Calculated properties

According to PBE+D3(BJ), Ge4N8SiSn (Pm) has a computed smallest direct gap of 1.945 eV.